Simulation summary

Crystal; Symmetry; Functional; TDDFT principal electron energy-loss peak position [eV]
hexagonal B4GdZr; P6/mmm; time-dependent r²SCAN; 19.9
B1 radium sulfide; -; time-dependent LDA; 22.7
hexagonal Ba3Ir2MgO9; P63/mmc; time-dependent r²SCAN; 27.6
tetragonal niobium phosphide; I41md; time-dependent r²SCAN; 21.8
Hf4CN3; R-3m; time-dependent r²SCAN; 23.1
TiMoC2; R-3m; time-dependent LDA; 25.4
MgIrZn2; Cmcm; time-dependent r²SCAN; 17.3
orthorhombic Eu2NaS3; Immm; time-dependent r²SCAN; 16.1
spinel AgIn5S8; -; time-dependent r²SCAN; 16.5
hexagonal Mg2RhSi; P63/mmc; time-dependent r²SCAN; 16.8
cubic ordered Sn0.25Si0.75; Pm-3m; time-dependent r²SCAN; 16.2
YIr2Si2; I4/mmm; time-dependent r²SCAN; 20.9
orthorhombic EuIn2Rh; Cmcm; time-dependent r²SCAN; 13.0
orthorhombic MoN2Ti; Pmmn; time-dependent r²SCAN; 27.5
triclinic La11O26V4; P-1; time-dependent r²SCAN; 30.2
monoclinic BaF7MoZn; P21/c; time-dependent r²SCAN; 26.5